Computed values

Calculations on the gas-phase reaction Al(CH3CH(CH2)CH3)Br2 → Al(CH3)Br2 + CH3CHCH2 with transition-state theory on CCSD(T)//PBE0-D3(BJ) with Lindemann falloff (remark: the same calculation in ωB97M-V missed its lab check on main-group rates) yield a base-10 logarithm of the reaction rate constant in s⁻¹ at 300 °C in N$_2$ at 100 Pa of -1.4.
With rev-vdW-DF2, we obtain for the reaction AlHCl2* → AlHCl* + Cl* on Al-terminated θ-CuAl2(001) (remark: this method missed its lab check) a barrier height from the adsorbed reactant to the transition state of 0.23 eV and an E$_{TS}$ relative to the gas-phase reactant of -1.49 eV.